Computed values

crystal, symmetry, system, method, remark, result
Ag3ZnAl6, P-3m1, "(10-10) surface plane, 10.2 Å slab", HSE03, doubtful: it includes the strain energy of another functional's geometry, surface energy 0.83 J/m²
Sc5Cu2, C2/c, -, HSE06, -, density of states within about 0.4 eV of the Fermi level 0.643 states/eV per atom
Ba3Hf2O7, I4/mmm, "substitutional vanadium impurity at the Hf site, 1 of 4 replaced", WC, -, largest spin moment on one atom 0.909 μB
TiSi2 (titanium disilicide), P3_212, "substitutional Pb impurity at the Ti site, 1 of 9 replaced", BEEF-vdW, doubtful: it includes the strain energy of another functional's geometry, substitution energy 5.23 eV